[HSE06 on r2SCAN geometries] low-density non-crystalline InGaZnO₄ (mass density 4.75 g/cm³), O atom (bonded to 1 In, 1 Ga and 2 Zn; to 1 In, 1 Ga and 1 Zn without the defect; 3.66 Å from the defect) at interstitial H (charge -1; as a hydroxyl; nearest metals Zn at 2.5 Å, Zn at 2.5 Å, Zn at 3.2 Å, Ga at 3.6 Å and In at 3.6 Å) (remark: such values missed their lab check; a learned potential made the glass; metals trap two of the electrons, and in HSE06 such forms are almost never as stable as charge +1; the sign means little, as η is near 1): electric quadrupole coupling constant C_Q of the O-17 nucleus = -4.05 MHz
[r2SCAN+rVV10] a-SiO₂ slab with 4.1 surface OH per nm², AlCl3 adsorbed on a full inhibitor layer of (dimethylamino)trimethylsilane (bound by SiMe3(NMe2) + H* → SiC3H9* + C2H7N; 2.8 per nm²), 1.45 nm² periodic slab model (remark: one patch of a glass that a learned potential made; the slab has a lower form): nearest-neighbour distance from the molecule's Al to inhibitor C = 2.24 Å, Al height of the precursor above the pristine layer's top heavy atom = 0.0 Å, net Bader charge of the adsorbed molecule = -0.02 e